SnNa₂TeO₆ in P2₁/c, monoclinic by r2SCAN => shear modulus 96 GPa, Young's modulus 236 GPa
Cs₂IF in R3̄m, rhombohedral by r2SCAN => volume 39.9 Å³/atom
Rb₃CdO₅N in C2/c, monoclinic by HSE06 => calculated band gap 2.57 eV
V₅Mg₁₁O₁₆ in Pm, monoclinic by r2SCAN+U (remark: the magnetic order is undecided) => net moment 0.00 μB/atom
PdCuTe₃ in R3̄m, rhombohedral, no spin by r2SCAN+rVV10 => density 7.33 g/cm³, cohesive energy 3.44 eV/atom, states at Fermi level 0.639 per eV per atom
ordered InTe₀.₅Se₂.₅ in P1, triclinic by r2SCAN+rVV10 => net moment 0.00 μB/atom
Tc₂Sr₃O₇ in I4/mmm, tetragonal by HSE06 => largest atomic moment 1.58 μB, magnetisation 0.00 T
NbScF₇ in Imm2, orthorhombic by r2SCAN+rVV10 => density 3.69 g/cm³, energy above competing phases 3 meV/atom, cohesive energy 5.63 eV/atom
Sn₃InBaCs₃ in C2/c, monoclinic, (001) surface by r2SCAN => ionization energy 1.35 eV
HfTbNa₃O₅ in C2/m, monoclinic by r2SCAN => energy of formation -2.90 eV/atom
Ta₂Os₂Mg₃K₇O₁₂F₉ in P4/nmm, tetragonal by r2SCAN+rVV10 => density 5.59 g/cm³, cohesive energy 5.34 eV/atom
In₂FeMnO₆ in P31m, trigonal by r2SCAN+U (remark: the magnetic order is undecided) => largest atomic moment 3.91 μB, magnetisation 0.03 T, lead of parallel spins over the best other order -93 meV per magnetic atom
Pt₂VSb₃ in R3̄c, rhombohedral by r2SCAN+rVV10 => energy of formation -0.35 eV/atom
MgZrO3 in R3c by r2SCAN+U => energy of formation -3.48 eV/atom
Sc2ZrRu in P4/mmm by r2SCAN => volume 20.1 Å³/atom
distorted-rutile NbO₂ in I4₁/a, tetragonal, (130) surface by r2SCAN => surface energy 1.25 J/m2